Compound	Symmetry	Theory	Remark	Mixing energy relative to Nb2Cd3P4 and Nb2Cd3Sb4 in the P-43m structure [meV per atom]
rhombohedral Nb2Cd3Sb3P	R3m, No. 160	r²SCAN	doubtful: the cell and its end members may not have kept one structure	-19.69